First-principles data

[HISS] C on Si's site near the interface of SiO2 on the polar faces of 4H-SiC (model 3), 3.2 Å into the 4H-SiC from interface 1, the Si face, (0001), of 4H-SiC against SiO2, at a site bonded to 4 C (remark: one site in one model; shallow levels aren't counted): q(E_F = E_VBM), 4H-SiC = 1 e, equilibrium charge state at E_F = E_C in 4H-SiC = -1 e